DFT results

LAK ΔSCF on r2SCAN geometries gives the nearest metal to an H on metal at interstitial H (charge -1) in In-Ga-Zn oxide (amorphous, 4:2:3 metal atomic ratio) (remark: not checked against measurements; a learned potential made the glass; some sites include a lasting rearrangement of the glass; most sites probably have a lower form) a Zn 2p binding energy shift scatter (1σ, 8 sites where the selected atom is Zn) of 0.18 eV.
HSE06 ΔSCF on r2SCAN geometries gives the nearest metal to an H on metal at an O vacancy holding one H (charge +1) in a-InZnO (In:Zn = 1:2) (remark: not checked against measurements; a learned potential made the glass; some sites include a lasting rearrangement of the glass) a Zn 2p binding energy shift scatter (1σ, 18 sites where the selected atom is Zn) of 0.20 eV.
LAK ΔSCF on r2SCAN geometries predicts that a metal with a share of the trapped electrons at interstitial H (charge -1; with two electrons trapped on metals) in a-InZnO (In:Zn = 1:1) (remark: not checked against measurements; a learned potential made the glass; most sites may ionize in a larger cell; most sites include a lasting rearrangement of the glass; most sites are probably less stable than at charge +1) has a Zn 2p binding energy shift scatter (1σ, 13 sites where the selected atom is Zn) of 0.24 eV.
LAK ΔSCF on r2SCAN geometries gives the metal atom (of those within 4 Å) whose 1s level changes most at an O vacancy (charge +2) in In-Ga-Zn oxide (amorphous, 5:1:3 metal atomic ratio) (remark: not checked against measurements; a learned potential made the glass; most sites include a lasting rearrangement of the glass) a Zn 2p binding energy shift scatter (1σ, 13 sites where the selected atom is Zn) of 0.54 eV.
LAK ΔSCF on r2SCAN geometries gives the nearest metal to an H on metal at an O vacancy holding one H (charge -1; with two electrons trapped on metals) in InGaZnO4 (amorphous, low density, 4.75 g/cm³) (remark: not checked against measurements; a learned potential made the glass; some sites may ionize in a larger cell; most sites are probably less stable than at charge +1) a Zn 2p binding energy shift scatter (1σ, 5 sites where the selected atom is Zn) of 0.42 eV.